Simulation summary

Task: estimate the MACE-MPA-0 (machine-learned potential) result for CdHg2SSe2 (space group Imm2).
Answer: lowest optical phonon at the zone centre (negative if imaginary) 24.84 cm⁻¹

Task: estimate the HSE12s result for TaRuFeIn (space group F-43m).
Answer: theoretical smallest direct gap 1.889 eV, shear modulus (Hill average) 138.2 GPa, Young's modulus (Hill average) 344.3 GPa, elastic constant C11 375.1 GPa, elastic constant C12 151.0 GPa and elastic constant C44 159.0 GPa

Q: What does M08-SO give for ZrTiS4 (space group P2/m) (+1.5% biaxial strain in the (100) plane)?
A: The theoretical band gap is 3.64 eV.

Q: What does DFT-r2SCAN give for Y2Ni2CGe2 (space group C2/m) (at 8 GPa)?
A: The volume is 15.3 Å³ per atom.

Q: What does PET-OMat-S (machine-learned potential) give for TaZnPd6 (space group P-6m2)?
A: The bulk modulus is 181 GPa.

Task: estimate the HSEsol result for Hf6HgBi2 (space group P-62m) (on the lattice of Hf6ZnBi2).
Answer: density of states within about 0.2 eV of the Fermi level 0.407 states/eV per atom

Task: estimate the DFT-r2SCAN result for Hf2ZrN2 (space group R3m) (at 10 GPa).
Answer: change in volume -4.121 %

Q: What does r2SCAN+SOC give for Cu9Cd2Ge (space group P4/mmm)?
A: The density of states within about 0.4 eV of the Fermi level is 0.257 states/eV per atom.